DFT results

Ti on the Sc sublattice at the Σ5 (310)[001] symmetric tilt GB of Cu3Au-type Al3Sc, Sc substitutional site, 1.9 Å off the boundary plane, 1 solute/1.06 nm² / r²SCAN (remark: not checked against measurements) / segregation energy from a substitutional site in bulk Al3Sc (negative if bound) -0.07 eV